Simulation summary

* Sb2 Se2 Te1, 2D sheet, two layers, turned 180°, Se over Se: LDA (remark: doubtful) CBM depth below vacuum 4.46 eV
* InGaSeTe, sheet, two layers, turned 180°, Se over Te: PBE+D3(BJ) (remark: doubtful) CBM depth below vacuum 4.49 eV
* intermetallic MnNi3Al4 [P4/mmm]: PBEsol magnetic moment 0.24 μB/atom
* MoTe2, sheet, two layers, turned 180°, Te over a hollow: r2SCAN+rVV10 ionization energy 5.09 eV